With r²SCAN, we obtain for Zn4Te3Se [Amm2] (remark: doubtful: it includes the strain energy of another functional's geometry) an E_f of -0.62 eV atom⁻¹. Calculations on Ta2VCo6Ni3 [R3m] with r²SCAN (remark: doubtful) yield a mass per unit volume of 11.26 g cm⁻³, an average nearest-neighbor distance ⟨dNN⟩ of 2.459 Å, an a-axis lattice constant of 5.091 Å, a unit-cell edge length c of 18.57 Å, a mean nearest-neighbour (NN) distance of vanadium for a coordination number of 12 of 2.540 Å and a mean nearest-neighbour (NN) distance of tantalum for a coordination number of 12 of 2.562 Å. With HSE03, we obtain for the (101) surface of thallium monoselenide (TlSe) [I4/mcm] (5.2 Å film) (remark: doubtful: the cells may differ in a second way, such as a distortion that only some of them made, so their differences needn't come from the stated change) an electron affinity χ of 3.79 eV. With PBE+D3(BJ), we obtain for Mg-site Sb (9-fold site) in Li2Mg3As2Se [P4/mmm] (16.7% Sb) (remark: doubtful) a density of states within about 0.4 eV of the Fermi energy of 0.139 states/eV per atom. With GGA-PBE, we obtain for TaVN2 [P-6m2] an a-axis lattice constant of 2.869 Å, a unit-cell edge length c of 5.545 Å, a mass per unit volume of 10.92 g cm⁻³, an average nearest-neighbor distance ⟨dNN⟩ of 2.136 Å and a minimum nearest-neighbour distance of 2.112 Å. With GGA-PBEsol, we obtain for a free-standing 2D crystal of CdCl2-type nickel diiodide [R-3m] (1 layer) (remark: not the ground state) an electron affinity χ of 4.93 eV. Calculations on Sn substituting for In in InAlO3 [R32] (25% Sn) with GGA-PBEsol yield a calculated occupied-unoccupied gap of 0.000 eV. Calculations on Mg2SnGeO6 [R3] with MACE-MPA-0 (machine-learned potential) yield a Voigt–Reuss–Hill shear modulus of 96.73 GPa, a Hill Young's modulus EH of 244.8 GPa, an elastic stiffness constant C11 of 313.7 GPa, an elastic stiffness constant C12 of 116.5 GPa, an elastic stiffness constant C13 of 104.9 GPa and an elastic stiffness constant C33 of 286.5 GPa.